First-principles data

NaBa (Pm-3m)
functional: anisotropic Eliashberg theory in PBEsol
superconducting transition temperature from anisotropic Eliashberg theory: 0.0 K